Simulation summary

| formula | space group | system | theory | remark | result |
|---|---|---|---|---|---|
| NaCaSnBrCl4 | Cm | - | r2SCAN meta-GGA | - | electronic dielectric permittivity εel (r2SCAN meta-GGA) 3.75 |
| ZnBeTe2 | P-4m2 | temperature: 300 | r2SCAN meta-GGA | - | lattice thermal conductivity along the c axis at 300 K (BTE, r2SCAN) 17.70 W/mK |
| YSbO4 | P-1 | (102) face | r2SCAN meta-GGA | - | γ_surf 1.31 J m-2 |
| Cs2KSb | P63/mmc | temperature: 600, bands: hse06, carriers: holes, doping: 19 | strained cells' levels (r2SCAN, without spin-orbit coupling) | - | deformation potential E_def of the valence band 1.1 eV |
| CsZnAlAs2 | I-4m2 | - | HSE06 hybrid DFT | - | calculated VBM–CBM gap 1.14 eV |
| La6In2B | Fm-3m | (111) face | r2SCAN meta-GGA | - | γ_surf 0.67 J m-2 |
| Cu2B2Se3S | Pmn21 | - | HSEsol | - | calculated VBM–CBM gap 1.62 eV |
| AgIn2AsTe2 | I-4m2 | (001) surface | r2SCAN+rVV10 | may be polar | γ_surf 0.90 J m-2 |
| TaW2Si6 | C222 | (201) face | r2SCAN meta-GGA | - | γ_surf 1.98 J m-2 |
| Dy5Se6S | C2/m | - | r2SCAN+rVV10 | - | cell volume per atom 25.0 Å³ per atom |
| Mg3Sb2 | I41/acd | - | r2SCAN meta-GGA | - | magnetic moment 0.00 μB/atom |
| hexagonal La2O3 | P-3m1 | temperature: 300, mass of: La, mass: 157.2 | Boltzmann equation in r2SCAN, with La's mass set to 157.2 | - | average lattice thermal conductivity at 300 K (BTE, r2SCAN) with the atomic mass of one element changed 4.02 W/mK; largest eigenvalue of κ_lat (r2SCAN, phonon BTE, T = 300 K, one element's mass altered) 4.06 W/mK; lowest directional κL at 300 K (r2SCAN, phonon BTE, mass of one element altered) 3.94 W/mK; lattice thermal conductivity anisotropy κ_max/κ_min at 300 K with one element's mass changed (BTE, r2SCAN) 1.03; mean phonon thermal conductivity of the isotopically pure crystal at 300 K from the Boltzmann transport equation in r2SCAN, with the mass of one element altered 4.02 W/mK; mean fractional linewidth ⟨Γ/ω⟩ at T = 300 K from the phonon BTE (r2SCAN, one element assigned a different mass) 3.80 % |
| V3Fe5CuGe | R3m | - | r2SCAN meta-GGA | - | B0 140 GPa |
| Sc3Al3C2O5 | P63/mmc | - | r2SCAN+rVV10 | - | crystal density 3.69 g/cm3; energy relative to competing phases 20 meV/atom; cohesive energy 6.71 eV per atom |
| Li4Ag2BiSb | P-4m2 | - | r2SCAN+rVV10 | - | cell volume per atom 18.5 Å³ per atom |
| Sr2AgSb | Fm-3m | - | r2SCAN+rVV10 | - | B0 38 GPa |